Calculated properties

compound, space group, case, functional, remark, result
Mg2Cd2Se2TeS, No. 1, -, SevenNet-0+D3(BJ) (machine-learned potential), -, GH 12.57 GPa; Hill Young's modulus EH 34.64 GPa; frequency of the highest optical mode at Γ in the computed cell 325.1 cm⁻¹; νH 0.378; longitudinal sound speed in the polycrystalline material 3.795 km/s; polycrystalline shear wave velocity 1.682 km/s
CdZn4Te5, No. 156, -, r²SCAN, -, V/N 29.9 Å³ per atom
PN2Br5, No. 1, -, LDA, doubtful: it includes the strain energy of another functional's geometry, enthalpy of formation -0.45 eV atom⁻¹
Al4P3Sb, No. 38, -, PET-OMat-S+D3(BJ) (machine-learned potential), -, V/N 22.2 Å³ per atom
BaCdOPo, P63mc, -, PBEsol, -, B0 40 GPa
ZnAlBO4, I-4, at 12 GPa, HSE06, -, calculated direct band gap 6.721 eV
ZrRhPdCu, No. 47, -, LDA, -, V/N 14.4 Å³ per atom
SeO2 (selenious anhydride), No. 15, -, PBEsol+D3(BJ), -, calculated direct band gap 3.395 eV